ordered KTe0.5Se1.5 [P2_1/c, monoclinic] | r2SCAN+rVV10 | magnetization M: 0.00 Bohr magnetons per atom
Zn2GeSe4 [I-42m, tetragonal], neutral Se vacancy, Se-rich | r2SCAN+rVV10 | formation energy: 2.30 eV
Y3Si5 [Fdd2, orthorhombic], (001) slab | r2SCAN meta-GGA (remark: on the first side of (001), next to Si and Y) | activation barrier Ea for NH3(ads) dissociation calculated with the r2SCAN functional: 1.15 eV | energy barrier for dissociating gaseous NH3 on the surface (r²SCAN): 0.31 eV | adsorption energy ΔE_ads of NH3 dissociated into neighboring fragments, calculated with r2SCAN: -1.02 eV | DFT-r2SCAN transition-state energy for bond cleavage in NH3: 0.311 eV
La8BiSc7O24 [P-1, triclinic] | r2SCAN meta-GGA | ε∞ (r2SCAN): 4.74